With GGA-PBEsol, we obtain for orthorhombic AlIn$_2$As$_2$Sb (#44) a mean atomic volume of 28.2 Å3/atom.
Calculations on cubic Si$_5$Ge$_3$ (#215) with Tersoff (force field) yield a mean atomic volume of 21.0 Å3/atom.